[RPBE//rev-vdW-DF2] Rh(hfac)(CO)2 adsorbed on Rh(111) precovered with 5.7 NH per nm², 1.57 nm² cell, hfac: hexafluoroacetylacetonate (remark: the same calculation in rev-vdW-DF2 missed its lab check on clean surfaces): adsorption energy (negative if bound) = -0.45 eV, change in adsorption energy from the clean surface (positive if weaker) = -0.04 eV
[r2SCAN-D4//ωB97X-D3(BJ)] gas-phase formation of Nb(PH2)Cl4 and HCl from NbCl5 and PH3 by protonolysis (remark: the same calculation in ωB97M-V missed its lab check on transition metals' reaction enthalpies): reaction enthalpy at 298 K = 70.8 kJ/mol
[r2SCAN+rVV10 on rescaled r2SCAN geometries] AlOs (space group Pm-3m), bound Ar–vacancy pair, with the vacancy on the Os site,, Ar coordinated by 8 Al and 6 Os (remark: not checked against measurements; the small cell strains the interstitial, raising its energy): binding energy of interstitial Ar to the vacancy (positive if they attract, without zero-point energy) = 6.66 eV, binding energy of interstitial Ar to the vacancy (positive if they attract, with zero-point energy from r2SCAN) = 6.68 eV
[r2SCAN+rVV10] ZnMgSe2 (space group P-4m2), Ge atom occupying a Zn lattice site (Ge(Zn)), ordered phase of the alloy: Bader charge of the Ge atom (defect charge +2) = 1.10 e, Bader charge of the Ge atom (defect charge +1) = 0.86 e, Bader charge of the Ge atom (defect charge 0) = 0.74 e